Zn on Ga's site in wurtzite GaN (space group P63mc) (charge 0, spin 1/2, about Cs symmetry, nucleus: Ga with 4 N at 1.92 to 1.96 Å, 3.28 Å from the atom with the most spin) was studied in PBEsol on HSE06 geometries, where its CQ(⁶⁹Ga) equals -7.63 MHz and its spin-up minus spin-down electron count in the atom's Voronoi cell equals 0.001 electrons.